Computed values

## HfSTe, atomically thin sheet
PBE results
remark: doubtful: it includes the strain energy of another functional's geometry
formation energy: -1.2 eV/atom

## Zn₂AsBr, atomically thin sheet
HSEsol results
calculated smallest valence-to-conduction band gap at the same k-point: 0.885 eV